[HSE] a Si dangling bond (backed by three Si) near the interface of HfO2 on Si(001), 0.6 Å into the Si from interface 1, the upper (001) face of Si against HfO2, total charge 0, reaction: Si-F + H2O → Si-OH + HF (remark: one path at one site in one model; the bonds that change differ from those named; an end point may not be fully relaxed; not checked against measurements): EIS − [E(neutral passivated site) + E(H2O, gas)] = 0.04 eV
[RPBE] threefold-coordinated Ga with a dangling bond, bonded to two As and one O, near the interface of Al2O3 on the cation-terminated In0.5Ga0.5As(001) surface, 0.5 Å into the In0.5Ga0.5As from interface 1, the upper cation-terminated (001) face of In0.5Ga0.5As against Al2O3, total charge 0, reaction: Ga-H + H2O → Ga-OH + H2 (remark: one path at one site in one model; not checked against measurements): EIS − [E(neutral passivated site) + E(H2O, gas)] = 0.22 eV, relative energy of the transition structure (zero: neutral passivated defect alone + gaseous H2O) = 1.31 eV
[r2SCAN+rVV10] silicon dangling bond with two O back-bonds and one Si back-bond near the SiO2/Si(001) interface (model no. 2), 0.9 Å into the amorphous SiO2 from interface 1, total charge 0, reaction: Si-F + H2O → Si-OH + HF (remark: one path at one site in one model; not checked against measurements): EIS − [E(neutral passivated site) + E(H2O, gas)] = -0.44 eV, relative energy of the transition structure (zero: neutral passivated defect alone + gaseous H2O) = 0.85 eV